Computed values

At the LDA level, Mo2Se3Te (P3m1) (-0.75% biaxial strain in the (0001) plane) shows an average electron effective mass of 0.48 m₀.